Simulation summary

initially bare Cu(111), after adsorbing 9.1 Cl per nm² (0.66 nm² cell) was studied in r²SCAN+rVV10 (remark: this method missed its lab check on level shifts), where its work function Φ equals 5.98 eV and its ΔΦ relative to the unmodified surface equals 1.04 eV.
Within PBEsol on rescaled r²SCAN geometries, a free-standing [10-10] nanowire (d = 0.86 nm) of Ru (ruthenium metal) in P6$_{3}$/mmc (20 atoms per unit cell) (remark: this method missed its lab check on elements' work functions) is found to have a work function of 4.40 eV.
A freestanding 0.61-nm-thick (111)-oriented thin film of CoSi$_{2}$ (cobalt disilicide) in Fm-3m (atomic layers: 6, termination: Si on Co (both surfaces), as-cut outer layer spacing: 0.77 Å, adsorbate: Cl (ordered, top surface), coverage: 8.2 atoms/nm²) was studied in PBEsol on rescaled r²SCAN geometries (remark: this method missed its lab check on elements' work functions), where its average work function of the top and bottom surfaces equals 4.89 eV.
BH adsorbed on Ir(211) (surface cell area 1.09 nm²) was studied in rev-vdW-DF2, where its work function at a coverage of 23.8 per nm² equals 4.58 eV and its adsorbate Bader charge, averaged over the adlayer, at 23.8 adsorbates/nm² equals 0.21 e.
Mo(110) + 3.6 S/nm² (adsorbed on the bare surface) (0.84 nm² surface cell) was studied in rev-vdW-DF2//r²SCAN+rVV10 (remark: r2SCAN+rVV10 missed its lab check on level shifts), where its work function Φ equals 5.02 eV and its ΔΦ relative to the unmodified surface equals 0.25 eV.
an adlayer of CH3C on Pt(111) (1.29 nm² cell) was studied in rev-vdW-DF2 (remark: a forced packing, past saturation), where its work function at a coverage of 14.8 per nm² equals 2.05 eV and its adsorbate Bader charge, averaged over the adlayer, at 14.8 adsorbates/nm² equals -0.20 e.
Within r2SCAN, a freestanding 3.04-nm-thick (110)-oriented thin film of NiAl (nickel monoaluminide) in Pm-3m (15 layers of atoms, upper face decorated with ordered oxygen adatoms at an areal density of 8.6 nm⁻²) (remark: this method missed its lab check on elements' work functions) is found to have an average work function of the top and bottom surfaces of 5.26 eV.
an adlayer of CH3O on Mo/Si-terminated tetragonal MoSi2(110) (1.25 nm² cell) was studied in rev-vdW-DF2 (remark: the surface itself rearranges; at best metastable in rev-vdW-DF2; may be far too high, as forms that rebuild the surface were set aside), where its work function at a coverage of 11.2 per nm² equals 2.82 eV, its adsorbate Bader charge, averaged over the adlayer, at 11.2 adsorbates/nm² equals -0.77 e, its work function at a coverage of 12.8 per nm² equals 3.08 eV and its adsorbate Bader charge, averaged over the adlayer, at 12.8 adsorbates/nm² equals -0.75 e.